Computed values

HSE06 hybrid DFT predicts that Pt on Ga's site in zinc-blende GaAs in F-43m (charge +1, spin 1, about Cs symmetry, nucleus: As with 4 Ga at 2.45 to 2.46 Å, 6.16 Å from the atom with the most spin, mean of 2 alike) (remark: the ground state is unsure; sensitive to the k-mesh; rough, as it's sensitive to the k-mesh) has a quadrupole coupling eQVzz/h of ⁷⁵As of 10.5 MHz and a field-gradient asymmetry η of 0.62. HSE06 hybrid DFT predicts that As on Ge's site in rutile GeO2 in P42/mnm (charge 0, spin 1/2, about D2h symmetry, nucleus: As with 6 O at 1.93 to 1.96 Å, part of the defect and with the most spin) (remark: this charge is never the stable one; the sign means little, as η is near 1) has a quadrupole coupling eQVzz/h of ⁷⁵As of -27.3 MHz and a field-gradient asymmetry η of 0.93.